{"compound": "IrCuAl2", "space_group": "P4/mmm", "method": "GGA-PBEsol", "lattice parameter a [Å]": 2.965, "c-axis lattice parameter [Å]": 5.979, "calculated density [g/cm^3]": 9.782, "average nearest-neighbor distance [Å]": 2.567, "shortest Ir–neighbor distance in the first coordination shell [Å]": 2.591, "longest Ir bond length in the first coordination shell [Å]": 2.591}
{"compound": "GaAl6SbAs6", "space_group": "Imm2", "method": "PBE+D3", "remark": "doubtful", "direction-averaged hole mass mh (harmonic mean) [m_0]": 0.218}
{"compound": "PbGe2SiO8", "space_group": "Cmm2, No. 35", "method": "PET-OMAD-S (machine-learned potential)", "compression modulus [GPa]": 210}
{"compound": "Cs2SeBr6", "space_group": "Fm-3m, No. 225", "method": "PBE+D3(BJ)", "average volume per atom [A^3/atom]": 34.8}
{"compound": "WZ GaAs", "system": "+4.5% shear deformation between [11-20] and [1-100]", "method": "r²SCAN", "average nearest-neighbor distance [Å]": 2.436, "shortest As–neighbor distance in the first coordination shell [Å]": 2.436, "longest As bond length in the first coordination shell [Å]": 2.470}
{"compound": "antifluorite PbMg2", "system": "pressure: 1.5 GPa", "method": "GGA-PBE", "calculated Eg [eV]": 0.00}
{"compound": "WTaC2", "space_group": "Pmm2, No. 25", "system": "+1% isotropic strain within the (001) plane", "method": "PET-OMAD-S (machine-learned potential)", "total energy per atom referenced to zero strain [meV per atom]": 4.483, "mean in-plane stress σ∥ (positive = tensile) [GPa]": 6.329}
{"compound": "Sc2SeTe2", "space_group": "R-3m, No. 166", "method": "rev-vdW-DF2", "minimum optical phonon frequency ω_min at the Γ point (imaginary modes negative) [cm^-1]": 49.86}
{"compound": "Zn2SSe", "space_group": "P3m1", "system": "+3% biaxial strain in the (11-20) plane", "method": "Stillinger-Weber (force field)", "average volume per atom [A^3/atom]": 22.0}
{"compound": "WSe2", "system": "free-standing 2D crystal, lattice fixed to that of WS2", "method": "HSE06@PBE", "CBM depth below vacuum [eV]": 3.22}
{"compound": "Al2YLaO6", "space_group": "P4/mmm, No. 123", "method": "MACE-MPA-0 (machine-learned potential)", "formation energy [eV/atom]": -3.40}
{"compound": "SbB3N4", "space_group": "Imm2, No. 44", "method": "GFN1-xTB (tight binding)", "average volume per atom [A^3/atom]": 13.4}